gaseous Mo(allyl)(CO)2, name: (allyl)dicarbonylmolybdenum by binary-encounter-Bethe (BEB) theory on G0W0 levels//ωB97X-D3(BJ) (remark: not checked against measurements; a ground state's spin is unsure) => σ_max (total electron-impact ionization) 21.5 Å², peak position of the electron-impact ionization cross section 74 eV
ZrO2(-111) (monoclinic, clean surface), surface O atom (bonded to Zr, and to C of the adsorbate; 0.5 Å above the adsorbate-free surface's top heavy atom) beside reacted CF2 (split into CF (on O and Zr) and F (on Zr)), surface coverage 0.75 nm⁻² by r2SCAN+rVV10 (remark: other products may be lower) => bonded O–Zr distance 2.29 Å, distance from surface O to the bonded C atom of the adsorbate 1.23 Å
substitutional C on the Si site with added F near the SiO2/4H-SiC{0001} interface, at a depth of 0.8 Å in 4H-SiC, measured from interface 1 between its Si face (0001) and SiO2 by HSE06 hybrid DFT (remark: one site in one model; not checked against measurements) => energy gained by moving F from an interstitial site 7.3 Å into 4H-SiC to the bound site, E_F at the gap centre of 4H-SiC 5.36 eV, E_b (positive = bound) vs. F_i at 7.3 Å depth in 4H-SiC, E_F = E_CBM of 4H-SiC 3.49 eV
amorphous oxide with a metal composition of In:Ga:Zn = 3:2:1, Zn atom (bonded to 5 O; 2.85 Å from the defect) at interstitial H (charge +1; as a hydroxyl; nearest metals In at 2.3 Å, In at 2.5 Å, In at 2.6 Å, Zn at 2.7 Å and In at 2.8 Å) by r2SCAN meta-GGA (remark: not checked against measurements; a learned potential made the glass; without the cell's charged background, about 0.2 eV higher per unit of positive charge; with the core hole its sign may differ) => initial-state ΔBE(Zn 1s) vs. the Zn mean in the defect-free film 0.18 eV, Zn 1s binding energy shift in the initial-state approximation, relative to the same atom without the defect 0.27 eV
NH adlayer on the Ir(100) surface, surface cell area 1.19 nm² by rev-vdW-DF2 (remark: the surface itself rearranges; at best metastable in rev-vdW-DF2; a forced packing, past saturation) => surface work function at 14.3 adsorbates/nm² 3.17 eV, average Bader charge per adsorbate at a coverage of 14.3 nm⁻² -0.57 e
Al2O3 on As-terminated In0.5Ga0.5As(001), As on Ga's site with added H (charge +1; 8.8 Å into the In0.5Ga0.5As from the interface; nearest its centre are As at 1.0 Å, H at 1.0 Å and As at 2.5 Å) in a stack by PBEsol on HSE06 geometries (remark: atoms' shifts narrowly missed their lab check; one small model of the interface; the alloy is an ordered stand-in) => As 3d ΔBE due to the defect (initial state, single atom, r = 2.5 Å from the defect centre) -0.08 eV, mean initial-state As 3d core-level shift (CLS) in binding energy due to the defect for 2 atoms at 2.9 Å from its centre 0.58 eV, As 3d ΔBE due to the defect (initial state, single atom, r = 3.1 Å from the defect centre) 0.52 eV, In 3d ΔBE due to the defect (initial state, single atom, r = 3.7 Å from the defect centre) 0.15 eV, In 3d ΔBE due to the defect (initial state, single atom, r = 3.8 Å from the defect centre) 0.16 eV, Ga 2p ΔBE due to the defect (initial state, single atom, r = 3.8 Å from the defect centre) 0.13 eV
interstitial H near the interface of h-BN on monolayer WSe2, 0.5 Å into the monolayer WSe2 from interface 2, bonded to 1 N at charge +1, bonded to 1 B at charge -1, Fermi level at the VBM of monolayer WSe2, against H2 molecules by HISS (remark: one site in one model; includes a wider rearrangement of the stack; not converged with the cell's size; not checked against measurements) => E^f (q = +1) 0.34 eV
BP (F-43m) with Si on 3.12% of the P sites (1.3×10²¹ cm⁻³), periodic array of neutral dopants, at the undoped r2SCAN lattice, no spin-orbit coupling by r2SCAN meta-GGA (remark: the same calculation in HSE06 missed its lab check) => calculated ΔE_g (undoped host, same hole density, jellium background) 0.020 eV, optical effective mass of the undoped host with the same number of holes in a jellium background 0.417 m₀, unscreened plasma energy E_p of the host crystal with the same hole density compensated by jellium instead of dopant ions 2.11 eV
quartz (SiO2) in #154, defect pair of a zirconium atom occupying a silicon lattice site and a sulfur atom occupying an oxygen lattice site, charge -1, spin 1/2, about C1 symmetry, nucleus: S with 1 Si at 2.02 Å and 1 Zr at 2.47 Å, part of the defect, 2.47 Å from the atom with the most spin by HSE06 hybrid DFT (remark: the isotropic part lacks core polarization) => isotropic hyperfine parameter a for ³³S -3.51 MHz, anisotropic ³³S hyperfine parameter b (A∥ = a + 2b) 4.78 MHz
amorphous In-Ga-Zn oxide (In:Ga:Zn = 1:3:6), O atom (bonded to 3 Zn; to 1 In and 2 Zn without the defect; 2.44 Å from the defect) at an O vacancy (charge +2; the missing O was bonded to 1 In, 1 Ga and 2 Zn; nearest metals Ga at 2.2 Å, Zn at 2.2 Å, Zn at 2.3 Å, In at 2.5 Å and Zn at 2.9 Å) by HSE06 on r2SCAN geometries (remark: such values missed their lab check; a learned potential made the glass) => ¹⁷O QCC (C_Q) 3.14 MHz
the reaction Si3H8* → SiH3SiH2* + SiH3* on Si-terminated C54-TiSi2(111) precovered with 1.7 C6H6 per nm², 1.82 nm² cell by harmonic transition-state theory on r2SCAN+rVV10//rev-vdW-DF2 (remark: the same calculation in rev-vdW-DF2 missed its lab check on clean surfaces' barriers; a pose with a barely broken bond is lower; an adsorbed state may be short-lived; it may split as it lands) => log10 of the forward rate constant in s⁻¹ at 200 °C 5.6, log10 of the forward rate constant in s⁻¹ at 300 °C 6.6, log10 of the forward rate constant in s⁻¹ at 400 °C 7.2
bare β-Ga2O3(010), ordered monolayer of the alcohol C18H38O (R-OH → RO* + H*, R = octadecyl, H* on a surface anion), areal density 4.37 nm⁻², 3-molecule supercell by r2SCAN+rVV10 on rev-vdW-DF2 geometries (remark: not checked against measurements; the uncoated surface has a lower, rebuilt form) => reaction energy per molecule relative to the uncoated surface and gas-phase molecules (negative = favorable) -3.41 eV
gaseous VCl3(NCO), name: trichloro(isocyanato)vanadium by CCSD(T)//ωB97X-D3(BJ) (remark: not checked against measurements; a large triples correction) => vertical ionization energy 8.82 eV, adiabatic IE 8.66 eV, vertical electron affinity (VEA) 3.38 eV, adiabatic electron affinity EA_ad 3.93 eV, vertical detachment energy of the anion 4.39 eV
aniline adsorbed on fluorinated MgO(111), with 13.1 bridging F per nm², adsorbed without dissociation, 1.09/nm² by RPBE-D3//r2SCAN+rVV10 (remark: not checked against measurements) => binding energy to the surface (negative if bound) -0.55 eV
wurtzite Zn0.67Mg0.33O(0001) capacitor with short-circuited Pd(111) electrodes, 8 cation monolayers, chemically ordered with zigzag rows of the minor cation, single-domain state, abrupt contacts to fcc Pd strained onto the film by LDA on r2SCAN+rVV10 geometries (remark: not checked against measurements; sensitive to spin) => through-thickness electric field in the film (positive along P, negative against it) 1.1 MV/cm
HfS2 (P-3m1) with N on 5.56% of the S sites (1.7×10²¹ cm⁻³), bulk layered crystal, periodic array of neutral dopants, at the undoped r2SCAN+rVV10 lattice, no spin-orbit coupling by r2SCAN on r2SCAN+rVV10 geometries (remark: not checked against measurements) => rigid-band E_V − E_F of the undoped host at the same hole density 0.263 eV, Fermi-level DOS of the undoped crystal in the rigid-band approximation (RBA) at the same hole density p 1e+22 per eV per cm³
Ge–O bond rupture in Ge(OH)3-OH on reaction with HF in aqueous medium, 1 M etchant, 3 more waters treated explicitly, associative channel by r2SCAN-D4/SMD//B3LYP-D4 (remark: this method missed its lab check; in ωB97M-V/SMD it lies below a neighboring minimum, so is no barrier from that side) => ΔG‡(TS2, H transfer) measured from the separated reactants at 25 °C -0.9 kJ/mol
zinc-blende GaP in F-43m, Au on Ga's site, charge -1, spin 1/2, about Cs symmetry, nucleus: Au with 4 P at 2.40 to 2.42 Å, part of the defect, 2.42 Å from the atom with the most spin by DD-PBE0 on HSE06 geometries (remark: transition-metal guests' couplings missed their lab check; the orbital term is left out, and may be large) => ¹⁹⁷Au isotropic hyperfine coupling constant -35.5 MHz, ¹⁹⁷Au hyperfine anisotropy parameter (A_∥ − a_iso)/2 13.7 MHz
gaseous Ta(OMe)3, name: trimethoxotantalum by binary-encounter-Bethe (BEB) theory on G0W0 levels//ωB97X-D3(BJ) (remark: not checked against measurements) => σ_max (total electron-impact ionization) 21.2 Å², peak position of the electron-impact ionization cross section 73 eV
bare Pnma-NiSi(010) (shortest cell edge along b), surface Ni atom (bonded to 4 Si, and to I of the adsorbate; 0.1 Å above the adsorbate-free surface's top heavy atom; one of 2 alike) beside intact adsorbed SiI4, surface coverage 0.89 nm⁻² by RPBE ΔSCF on r2SCAN+rVV10 geometries (remark: its lab check passed, but had no case like this; the thin slab distorts; the surface is metastable, as it has a lower form; partly dissociated, with a bond stretched by over 18%; at best metastable, as a reacted form is lower) => XPS chemical shift of Ni 2p3/2 from the substrate component -0.72 eV
Al2SiO5/GaN(0001) interface with a nearby oxygen vacancy, 5.0 Å into the amorphous Al2SiO5 from interface 1, the Ga face, (0001), of GaN against Al2SiO5, total charge 0, reaction: the O vacancy + H2 → 2 H on its cations by r2SCAN+rVV10 (remark: one path at one site in one model; may include a change elsewhere in the stack; not checked against measurements) => E_IS relative to neutral site + H2(g) -0.06 eV, relative energy of the transition state (zero: separated neutral site and H2 gas molecule) 1.65 eV, energy of the final state with respect to the neutral site plus free H2 -0.70 eV
diamond cubic Si, defect pair of an interstitial nickel atom and a substitutional tin atom, charge +1, spin 1/2, about Cs symmetry, nucleus: Si with 4 Si at 2.36 Å, 5.9 Å from the atom with the most spin, mean of 2 alike by HSE06 hybrid DFT (remark: sensitive to the k-mesh) => atomic spin population (Voronoi partitioning) 0.015 electrons, site-projected net spin of s character (PAW sphere) 0.001 electrons, p-projected spin magnetization within the atom's PAW sphere 0.006 electrons, d contribution to the site's PAW-sphere spin magnetisation 0.001 electrons
InGaZnO4 in P2/m, Si on Ga's site next to interstitial F, with its cations ordered, net spin 2 μB at charge +2 and 1 μB at charge +1 by HISS + one-dimensional multiphonon theory with HSE06 coupling (remark: the same atoms are lower as another defect; the pair isn't bound at some charges; other routes probably dominate; such values missed their lab check badly, and real capture can be far faster) => direct MPE hole capture cross section at 300 K (initial charge +1) 4e-21 cm²
bare TiN(100) surface, ordered monolayer of the thiol C11H25NS (R-SH → RS* + ½ H2, R = 11-aminoundecyl), areal density 3.2 nm⁻², 2-molecule supercell by rev-vdW-DF2 (remark: this kind of calculation missed its lab check; such changes were mostly too negative) => change in work function after coating (Δφ) -0.15 eV